First-principles data

At the HSEsol level, Pb2SnHf3O9 [P-3m1] shows a computed direct gap Eg,dir of 3.118 eV.
According to DFT (LDA), InAlN2 [P3m1] has a computed direct gap Eg,dir of 0.723 eV. Experiment gives Al0.5In0.5N (alloy, wurtzite, P63mc) an optical gap of 2.56 eV (film, sputtered on sapphire, degenerate n-type 10^20-10^21 cm-3, Burstein-Moss shifted).